Calculations on a sheet of Sn3Se2S4 (P-1) (1 layer) with DFT (LDA) yield an EA of 5.48 eV.

Calculations on HfIrCuAl(110) surface (F-43m) (slab thickness = 11.0 Å) with DFT-r2SCAN yield an electronic DOS in a window of about ±0.2 eV centered on the Fermi energy of 0.481 states/eV per atom.

With DFT-PBEsol, we obtain for NbRu3 (P63/mmc) a ΔH_f of -0.12 eV per atom.

Calculations on a freestanding sheet of ScHfTe4 (P2/m) (1L nanosheet) with r2SCAN+D3(BJ) yield an average nearest-neighbor distance of 2.879 angstrom, a thickness between the outermost atoms of 3.596 angstrom, a unit-cell edge length a of 3.931 angstrom and a cell length b of 6.782 angstrom.

Calculations on ZnInPS(11-20) surface (R3m) (slab thickness = 4.0 Å) with DFT-HSE06 yield a computed direct band gap of 3.085 eV.

With DFT-PBEsol, we obtain for a neutral Ge vacancy in BaYCu2Ge2 (P-3m1) (24-atom cell, from the pure elements) a formation energy E_f of 2.37 eV.

Calculations on chlorine replacing oxygen (site 2 of 2) in NaZnSO4F (C2/c) (substitution level 1/16) with DFT-PBEsol yield a substitution energy of 2.99 eV.

With DFT-r2SCAN, we obtain for Sr2AgCu3P4 (P-4m2) an electronic DOS in a window of about ±0.4 eV centered on the Fermi energy of 0.338 states/eV per atom.

Calculations on Ge2BiSb3Te8 (Pm) with r2SCAN+rVV10 yield a volume per atom of 31.6 Å³ per atom.

With DFT-PBEsol, we obtain for Y2Ni2AlGa3 (Cm) a B_0 of 101 GPa.

With N12, we obtain for a neutral scandium monovacancy in Ba2ScFeO6 (Fm-3m) (supercell size: 40 atoms) (remark: not the ground state) a computed energy gap between occupied and unoccupied states of 0.000 eV.

Calculations on tetragonal perovskite strontium hafnium oxide with DFT-r2SCAN yield a computed bandgap of 4.65 eV. Measurements on SrHfO3 (cubic perovskite, Pm-3m) find a band gap of 6.1 eV.

With PBEsol+DMFT, we obtain for Sr2TiRuO6 (Fm-3m) a highest long-lived on-site d-electron moment in the paramagnetic (PM) phase of 1.536 μ_B and an instantaneous d-shell moment (maximum over sites) of 1.980 μ_B.

Calculations on L12 YPd3(111) surface (slab thickness = 9.4 Å) with DFT-HSE06 yield a computed bandgap of 0.00 eV. In the lab, bulk YPd3 (Pm-3m) shows a band gap of 0 eV (a metal, no gap).

Calculations on a (11-20) film of CaLa2P (about 8 Å thick (on the ordered crystal's own axes), with Sr for the outermost Ca) with DFT-r2SCAN yield a work function of 2.68 eV.

Calculations on tantalum replacing aluminum in rhombohedral perovskite lanthanum aluminum oxide (substitution level 1/8) with DFT-PBEsol yield a substitution energy of 4.18 eV.

With PET-OMat-S (machine-learned potential), we obtain for cobalt replacing zinc in Ti2ZnN (P63/mmc) (substitution level 1/8) a substitution energy of 0.62 eV.

Calculations on UCuBi2 (P4/nmm) with DFT (LDA) (remark: not the ground state) yield a magnetization M of 0.58 μB/atom.

With SevenNet-0 (machine-learned potential), we obtain for fluorine replacing oxygen in tetragonal SrCuO2 (substitution level 1/16) a substitution energy of -1.55 eV.

With DFT-r2SCAN, we obtain for YSc2Pd3(110) surface (P4/mmm) (slab thickness = 7.1 Å) a surface formation energy of 1.18 J/m2.

With DFT-r2SCAN, we obtain for a neutral Al vacancy (14-fold site) in ZrCu4Al8 (Immm) (26-atom cell) an electronic DOS in a window of about ±0.4 eV centered on the Fermi energy of 0.276 states/eV per atom.

With DFT-r2SCAN, we obtain for Cu2Au7 (P-31m) a volume per atom of 16.4 Å³ per atom.

Calculations on neutral antisite vanadium on the phosphorus sublattice in VP2O7 (P1) (supercell size: 40 atoms) with DFT-HSE06 yield an average outward breathing displacement of the defect's nearest neighbours of 0.164 angstrom and a greatest distance moved by any host atom of 0.289 angstrom.

With r2SCAN+SOC, we obtain for Ti4IrRh(110) surface (P4/mmm) (slab thickness = 8.6 Å) (remark: doubtful: it includes the strain energy of another functional's geometry) a surface formation energy of 2.27 J/m2.

Calculations on selenium replacing arsenic (site 3 of 3) in In4Ga4As3Sb5 (Pmm2) (substitution level 1/6) with DFT-HSE06 yield a computed energy gap between occupied and unoccupied states of 0.000 eV.

Calculations on ScAg8Zn2 (C2/m) with DFT-r2SCAN yield a ΔH_f of -0.08 eV per atom.

Calculations on Pd3Au3Ag(0001) surface (P63/m) (slab thickness = 11.7 Å) with PET-OMat-S (machine-learned potential) yield a surface formation energy of 0.91 J/m2.

Calculations on La3YNi4O10 (Pm) with DFT-r2SCAN yield a m_e* of 2.15 m0.

With DFT-HSE06, we obtain for a neutral sulfur monovacancy (site 1 of 2) in a sheet of ordered SnS1.5Te0.5 (36-site supercell, all Δμ = 0 relative to the elemental phases) (remark: doubtful: it includes the strain energy of another functional's geometry) a formation energy E_f of 1.44 eV.

Calculations on AuAg4In(11-20) surface (P3m1) (slab thickness = 4.4 Å) with DFT (LDA) (remark: doubtful) yield an electronic DOS in a window of about ±0.2 eV centered on the Fermi energy of 0.360 states/eV per atom.

Calculations on KCdSbCl6(11-20) surface (P312) (slab thickness = 3.4 Å) with N12-SX yield a computed bandgap of 3.31 eV.

Calculations on MoWAu4 (Amm2) with WC yield a computed bandgap of 0.00 eV.